Simulation summary

Calculations on the reaction Ru(PhEt)(Et-chd) → Ru(PhEt)* + Et-chd* (Ru(PhEt)(Et-chd) = (1-ethyl-1,4-cyclohexadiene)(ethylbenzene)ruthenium) at a full inhibitor layer of aniline (bound by aniline → C6H6N* + ½ H2; 1.9 per nm²), less one molecule per cell, on bare Ru(0001) (1.57 nm² cell, gas at 10 Pa) with transition-state theory on optB88-vdW//r2SCAN+rVV10 (remark: not checked against measurements; from a constrained structure, not a true saddle; with estimated vibrations) yield a Arrhenius activation energy of the reaction from the adsorbed state (250 °C) of 2.00 eV, a log10 of the rate constant of the reaction from the adsorbed state in s⁻¹ (250 °C) of -6.2, a log10 of the reverse rate constant in s⁻¹ (250 °C) of -5.6 and a log10 of the forward rate per site in s⁻¹, ignoring the reverse reaction (250 °C) of -6.2.

Calculations on the reaction C4H10O3P* + H2O → BuPO3H2 + OH* at a full inhibitor layer of butylphosphonic acid (bound by BuPO3H2 → PC4H10O3* + ½ H2; 5.4 per nm²) on bare Cu(111) (1.48 nm² cell, gas at 10 Pa) with transition-state theory on rev-vdW-DF2//r2SCAN+rVV10 (remark: r2SCAN+rVV10 missed its lab check on layers' densities and losses; includes a rearrangement of the surface; other bonds change too) yield a Arrhenius activation energy of the reaction from the adsorbed state (250 °C) of 0.60 eV and a log10 of the rate constant of the reaction from the adsorbed state in s⁻¹ (250 °C) of 7.8.

With transition-state theory on r2SCAN+rVV10, we obtain for the reaction O-H* + SiPh(OMe)3 → O-SiPh(OMe)2* + MeOH (SiPh(OMe)3 = trimethoxy(phenyl)silane) on methylated amorphous SiO$_{2}$ with 2.8 Si-CH$_{3}$/nm² and 1.4 OH/nm² (model of SiOCH) (1.45 nm² cell, gas at 10 Pa) (remark: this method missed its lab check on sticking probabilities; one patch of a glass that a learned potential made; the slab may have a lower form) a Arrhenius activation energy of the reaction from the adsorbed state (250 °C) of 1.22 eV, a log10 of the prefactor of the reaction from the adsorbed state in s⁻¹ (250 °C) of 11.3, a log10 of the rate constant of the reaction from the adsorbed state in s⁻¹ (250 °C) of -0.4, a log10 of the reverse rate constant in s⁻¹ (250 °C) of -0.6 and a log10 of the reaction probability per collision (250 °C) of -10.3.

Calculations on the reaction [C2H6N]* + Ru(dmbd)(CO)3 → [C2H6N]Ru(dmbd)(CO)2* + CO (Ru(dmbd)(CO)3 = tricarbonyl(2,3-dimethylbutadiene)ruthenium) at a full inhibitor layer of bis(dimethylamino)dimethylsilane (bound by SiMe2(NMe2)2 → SiC4H12N* + C2H6N*; 1.1 per nm²) on clean TiN (100) facet (1.78 nm² cell, gas at 10 Pa) with transition-state theory on r2SCAN+rVV10 (remark: not checked against measurements; from a constrained structure, not a true saddle; its electronic state is in doubt; with estimated vibrations) yield a Arrhenius activation energy of the reaction from the adsorbed state (250 °C) of 2.19 eV, a log10 of the prefactor of the reaction from the adsorbed state in s⁻¹ (250 °C) of 13.1, a log10 of the rate constant of the reaction from the adsorbed state in s⁻¹ (250 °C) of -8.0, a log10 of the reverse rate constant in s⁻¹ (250 °C) of 7.4 and a log10 of the reaction probability per collision (250 °C) of -18.1.

Calculations on the reaction NH2* + phenol → OPh* + NH3 on amorphous Si$_{3}$N$_{4}$ surface with 4.3 NH$_{2}$ nm⁻² and 4.3 NH nm⁻² (1.16 nm² cell, gas at 10 Pa) with transition-state theory on optB88-vdW//r2SCAN+rVV10 (remark: r2SCAN+rVV10 missed its lab check on sticking probabilities; its edge-sharing tetrahedra may be unusually reactive; one patch of a glass that a learned potential made; the slab has a lower form; with estimated vibrations) yield a Arrhenius activation energy of the reaction from the adsorbed state (250 °C) of 1.16 eV, a log10 of the rate constant of the reaction from the adsorbed state in s⁻¹ (250 °C) of 1.2, a log10 of the reverse rate constant in s⁻¹ (250 °C) of -0.1 and a log10 of the reaction probability per collision (250 °C) of -6.3.

With transition-state theory on rev-vdW-DF2//r2SCAN+rVV10, we obtain for the reaction O-H* + Hf(OtBu)4 → O-Hf(OtBu)3* + tBuOH (Hf(OtBu)4 = tetrakis(tert-butoxo)hafnium) at a full inhibitor layer of butanethiol (bound by BuSH + OH* → C4H9S* + H2O; 3.3 per nm²), less one molecule per cell, on a-HfO$_{2}$ with a surface OH coverage of 6.7 per nm² (1.19 nm² cell, gas at 10 Pa) (remark: not checked against measurements; an unconfirmed saddle; crowded by its periodic images; one patch of a glass that a learned potential made; with estimated vibrations) a Arrhenius activation energy of the reaction from the adsorbed state (250 °C) of 0.40 eV and a log10 of the rate constant of the reaction from the adsorbed state in s⁻¹ (250 °C) of 6.5.

Calculations on the reaction C5H7O2* + H2O → Hacac + OH* at a full inhibitor layer of acetylacetone (enol) (bound by Hacac + OH* → C5H7O2* + H2O; 2.8 per nm²) on Cu$_{2}$O(100) with 5.6 bridging OH/nm² (model of native copper oxide) (1.43 nm² cell, gas at 10 Pa) with transition-state theory on optB88-vdW//r2SCAN+rVV10 (remark: r2SCAN+rVV10 missed its lab check on layers' densities and losses; a higher saddle may lie on the way; the saddle covers only part of the step; the top comes before the co-reactant splits) yield a Arrhenius activation energy of the reaction from the adsorbed state (250 °C) of 0.91 eV, a log10 of the rate constant of the reaction from the adsorbed state in s⁻¹ (250 °C) of 3.7, a log10 of the reverse rate constant in s⁻¹ (250 °C) of 4.2 and a log10 of the reaction probability per collision (250 °C) of -8.8.

With transition-state theory on r2SCAN+rVV10, we obtain for the reaction [C5H7O2]* + AlMe2(OiPr) → Me* + [C5H7O2]AlMe(OiPr)* (AlMe2(OiPr) = isopropoxodimethylaluminium) at a full inhibitor layer of acetylacetone (enol) (bound by Hacac → C5H7O2* + ½ H2; 2.7 per nm²) on clean W(110) surface (1.48 nm² cell, gas at 10 Pa) (remark: not checked against measurements; from a constrained structure, not a true saddle; with estimated vibrations) a Arrhenius activation energy of the reaction from the adsorbed state (250 °C) of 0.77 eV, a log10 of the prefactor of the reaction from the adsorbed state in s⁻¹ (250 °C) of 10.7, a log10 of the rate constant of the reaction from the adsorbed state in s⁻¹ (250 °C) of 3.3, a log10 of the reverse rate constant in s⁻¹ (250 °C) of 3.5 and a log10 of the forward rate per site in s⁻¹, ignoring the reverse reaction (250 °C) of -5.3.

With transition-state theory on rev-vdW-DF2//r2SCAN+rVV10, we obtain for the reaction MoO2(acac)2 → MoO(acac)2* + O* (MoO2(acac)2 = bis(acetylacetonato)dioxomolybdenum) at a full inhibitor layer of acetylacetone (enol) (bound by Hacac → C5H7O2* + ½ H2; 3.3 per nm²) on bare Mo(110) (1.54 nm² cell, gas at 10 Pa) (remark: not checked against measurements; from a constrained structure, not a true saddle; the inhibitors move aside, over an unknown barrier; the top may be a constrained point on the way into the layer; with estimated vibrations) a Arrhenius activation energy of the reaction from the adsorbed state (250 °C) of 1.31 eV, a log10 of the rate constant of the reaction from the adsorbed state in s⁻¹ (250 °C) of -0.5, a log10 of the reverse rate constant in s⁻¹ (250 °C) of 7.7 and a log10 of the forward rate per site in s⁻¹, ignoring the reverse reaction (250 °C) of -8.7.

Calculations on the reaction [C3H4F3S]* + MoCl5 → Cl* + [C3H4F3S]MoCl4 at a full inhibitor layer of CF3C2H4SH (bound by CF3C2H4SH + OH* → C3H4SF3* + H2O; 2.7 per nm²), less one molecule per cell, on a-Al$_{2}$O$_{3}$ with a surface OH coverage of 7.2 per nm² (1.11 nm² cell, gas at 10 Pa) with transition-state theory on rev-vdW-DF2//r2SCAN+rVV10 (remark: not checked against measurements; from a constrained structure, not a true saddle; one patch of a glass that a learned potential made; the products lie above the transition state; the slab has a lower form; with estimated vibrations) yield a Arrhenius activation energy of the reaction from the adsorbed state (400 °C) of 0.59 eV, a log10 of the rate constant of the reaction from the adsorbed state in s⁻¹ (400 °C) of 8.8 and a log10 of the reaction probability per collision (400 °C) of 0.0.

With transition-state theory on r2SCAN+rVV10, we obtain for the reaction N-H* + PCl3 → N-PCl2* + HCl on amorphous Si$_{2}$N$_{2}$O (1.7 NH$_{2}$/nm², 3.4 OH/nm², 3.4 NH/nm²) (1.18 nm² cell, gas at 10 Pa) (remark: this method missed its lab check on sticking probabilities; its edge-sharing tetrahedra may be unusually reactive; one patch of a glass that a learned potential made; the saddle covers only part of the step; the slab has a lower form) a Arrhenius activation energy of the reaction from the adsorbed state (250 °C) of 0.93 eV, a log10 of the prefactor of the reaction from the adsorbed state in s⁻¹ (250 °C) of 11.1, a log10 of the rate constant of the reaction from the adsorbed state in s⁻¹ (250 °C) of 2.1 and a log10 of the reaction probability per collision (250 °C) of -9.9.

Calculations on the reaction Ru(tmm)(CO)3 → C7H5O3Ru* + H* (by C-H scission; Ru(tmm)(CO)3 = tricarbonyl(trimethylenemethane)ruthenium) at a full inhibitor layer of 3-hexyne (bound by hexyne → C6H9* + ½ H2; 3.4 per nm²) on clean Co(0001) surface (1.47 nm² cell, gas at 10 Pa) with transition-state theory on r2SCAN+rVV10 (remark: not checked against measurements; from a constrained structure, not a true saddle; the top may be a constrained point on the way into the layer; with estimated vibrations) yield a Arrhenius activation energy of the reaction from the adsorbed state (250 °C) of 2.28 eV, a log10 of the prefactor of the reaction from the adsorbed state in s⁻¹ (250 °C) of 11.3, a log10 of the rate constant of the reaction from the adsorbed state in s⁻¹ (250 °C) of -10.7, a log10 of the reverse rate constant in s⁻¹ (250 °C) of 9.0 and a log10 of the reaction probability per collision (250 °C) of -24.4.

Calculations on the reaction O-[C4H12NSi]* + Zr(NMe2)4 → O-Zr(NMe2)3* + [C4H12NSi]NMe2* (Zr(NMe2)4 = tetrakis(dimethylamido)zirconium) at a full inhibitor layer of bis(dimethylamino)dimethylsilane (bound by SiMe2(NMe2)2 + H* → SiC4H12N* + C2H7N; 2.3 per nm²) on hydroxylated monoclinic ZrO$_{2}$ (-111) surface with a bridging OH density of 4.5 nm⁻² (1.33 nm² cell, gas at 10 Pa) with transition-state theory on ωB97M-V//r2SCAN+rVV10 (remark: not checked against measurements; from a constrained structure, not a true saddle; the reference layer relaxed to a lower form; with estimated vibrations) yield a Arrhenius activation energy of the reaction from the adsorbed state (250 °C) of 3.65 eV, a log10 of the rate constant of the reaction from the adsorbed state in s⁻¹ (250 °C) of -28.4 and a log10 of the reaction probability per collision (250 °C) of -41.7.

Calculations on the reaction MoOF4 → MoF4* + O* on clean Pt(111) surface (1.07 nm² cell, gas at 10 Pa) with transition-state theory on optB88-vdW//r2SCAN+rVV10 (remark: r2SCAN+rVV10 missed its lab check on sticking probabilities; its electronic state is in doubt; with estimated vibrations) yield a Arrhenius activation energy of the reaction from the adsorbed state (250 °C) of 1.42 eV, a log10 of the rate constant of the reaction from the adsorbed state in s⁻¹ (250 °C) of -1.6, a log10 of the reverse rate constant in s⁻¹ (250 °C) of 5.9 and a log10 of the forward rate per site in s⁻¹, ignoring the reverse reaction (250 °C) of -9.2.

With transition-state theory on rev-vdW-DF2//r2SCAN+rVV10, we obtain for the reaction O-H* + MoF6 → O-MoF5* + HF on 4H-SiC(0001), with one OH on each top Si atom (0.98 nm² cell, gas at 10 Pa) (remark: this method missed its lab check on sticking probabilities; a higher saddle may lie on the way; an electron probably moves on adsorption; on the hexagonally stacked one of this polytype's two terraces) a Arrhenius activation energy of the reaction from the adsorbed state (250 °C) of 0.36 eV and a log10 of the rate constant of the reaction from the adsorbed state in s⁻¹ (250 °C) of 6.5.

With transition-state theory on rev-vdW-DF2//r2SCAN+rVV10, we obtain for the reaction MoCl4* + H2 → MoHCl3* + HCl on Si(100)-(2×1), with one H on each dimer atom, carrying the product of Si-H* + MoCl5 → Si-MoCl4* + HCl (1.18 nm² cell, gas at 10 Pa) (remark: not checked against measurements) a Arrhenius activation energy of the reaction from the adsorbed state (250 °C) of 0.83 eV, a log10 of the rate constant of the reaction from the adsorbed state in s⁻¹ (250 °C) of 1.2, a log10 of the reverse rate constant in s⁻¹ (250 °C) of 10.9, a Arrhenius activation energy of desorption of the gaseous product (250 °C) of 0.12 eV, a log10 of the rate constant of desorption of the gaseous product in s⁻¹ (250 °C) of 12.7 and a log10 of the reaction probability per collision (250 °C) of -11.1.